When Zn$_7$Se$_4$S$_2$Te [Cm, #8] is calculated with Stillinger-Weber (force field), the volume is 22.9 Å³ per atom. We ran r²SCAN on monoclinic hafnium dioxide and found that its mean distance from Hf to its 7 nearest neighbours is 2.146 Å. When GaBP$_2$ [P3m1, #156] is calculated with r²SCAN (remark: without LO-TO splitting), the highest zone-center phonon is 714 cm⁻¹. We ran DD-PBE0 on BaAg$_2$SnS$_2$Se$_2$ [C2, #5] (+2% biaxial strain in the (001) plane) and found that its calculated smallest direct gap is 1.918 eV. We ran r²SCAN on Ti$_2$TaMo$_3$ [Cmmm, #65] and found that its lowest optical phonon at the zone centre (negative if imaginary) is 119.4 cm⁻¹. When MgMoCl6 [R-3] is calculated with GGA-PBEsol, the bulk modulus is 28 GPa. We ran DD-PBE0+SOC on ordered Ba0.5Ca0.5InAlTe4 [No. 89] (biaxially strained by -2% in the (001) plane) and found that its calculated band gap is 1.15 eV. We ran GGA-PBEsol on Zn$_5$In$_2$S$_8$ [I-4m2, #119] and found that its elastic constant C33 is 81.16 GPa, its elastic constant C44 is 38.45 GPa, its Poisson's ratio (Hill average) is 0.296, its longitudinal speed of sound in a polycrystal is 4.717 km/s, its transverse speed of sound in a polycrystal is 2.540 km/s and its elastic Debye temperature is 305.5 K. When Bi8PdRh3 [C2/m] is calculated with r2SCAN+D3(BJ)-ATM, the formation energy is -0.16 eV per atom. When Al$_4$AsSb$_3$ [P-4m2, #115] is calculated with r²SCAN, the volume is 27.8 Å³ per atom. When PbZnS2 [Pmn21] is calculated with optPBE-vdW, the electron effective mass is 0.47 electron masses. We ran HSE06 on GeS$_2$ (germanium(IV) sulfide) [Pnnm, #58] and found that its calculated band gap is 0.76 eV. Experimentally, GeS2 (amorphous, glass) has an optical gap of 3.2 eV (approximate). When Na$_2$TiCrS$_4$ [P2/m, #10] is calculated with optB86b-vdW (remark: doubtful: it includes the strain energy of another functional's geometry), the formation energy is -1.28 eV per atom. We ran r²SCAN on Bi$_2$OS$_2$ [Ibam, #72] (+3% shear strain between [100] and [001]) and found that its energy relative to the unstrained cell is -0.012 meV/atom and its shear stress is 0.309 GPa. When KGaSiS4 [I-4] is calculated with r²SCAN, the lowest optical phonon at the zone centre (negative if imaginary) is 79.86 cm⁻¹, the mean electronic relative permittivity is 4.331, the long-wavelength refractive index (mean over directions) is 2.081 and the birefringence (extraordinary less ordinary index) is -0.056. When Sc$_3$GeTe$_2$ [P-3m1, #164] is calculated with HISS+SOC, the density of states within about 0.2 eV of the Fermi level is 0.332 states/eV per atom.